Calculated properties

Formula, Symmetry, Functional, Result
RhPtCuZn, F-43m, DFT (r2SCAN), nearest neighbours (Pt–Cu) 2.59 Å; nearest neighbours (Pt–Zn) 2.59 Å; nearest neighbours (Rh–Cu) 2.59 Å
AlEu₂LiSi₂, "Ibam, no. 72", DFT (r2SCAN), nearest neighbours (Al–Si) 2.59 Å; nearest neighbours (Li–Si) 2.68 Å; nearest neighbours (Eu–Si) 3.14 Å